* Pd3PtTi2 (space group Pmm2): r²SCAN (remark: doubtful: it relaxed to a cell whose proportions differ from the given one's by over 8%) lowest q = 0 optical phonon frequency ν_opt (minus sign if imaginary) 74.29 cm^-1
* C40 Si2W, (10-10) in-plane biaxial strain of +1%: PET-MAD-S 1.6+D3(BJ) (machine-learned potential) lowest q = 0 optical phonon frequency ν_opt (minus sign if imaginary) 151.5 cm^-1
* B2GaN3 (space group P3m1): MACE-MPA-0 (machine-learned potential) lowest q = 0 optical phonon frequency ν_opt (minus sign if imaginary) 173.7 cm^-1
* TaSi (space group I41md), on the lattice of TaAs: PET-OMat-S (machine-learned potential) lowest q = 0 optical phonon frequency ν_opt (minus sign if imaginary) 98.88 cm^-1
* Ca2PbSe3SrTe (space group Pm): HSE lowest q = 0 optical phonon frequency ν_opt (minus sign if imaginary) 34.60 cm^-1
* NiPd2Sc3 (space group P4/mmm): r²SCAN lowest q = 0 optical phonon frequency ν_opt (minus sign if imaginary) 76.72 cm^-1
* zinc-blende CdSe (space group F-43m), -2% biaxial strain in the (110) plane: HSE lowest q = 0 optical phonon frequency ν_opt (minus sign if imaginary) 166.7 cm^-1
* KRhS2 (space group R-3m): r²SCAN lowest q = 0 optical phonon frequency ν_opt (minus sign if imaginary) 114.7 cm^-1, lattice thermal conductivity (κxx + κyy + κzz)/3 at 300 K 12.80 W/m·K, lattice thermal conductivity perpendicular to the c axis at 300 K 16.66 W/m·K, κph ∥ c at 300 K 5.085 W/m·K, Tr(κL)/3 at 300 K with zero isotopic mass variance 12.99 W/m·K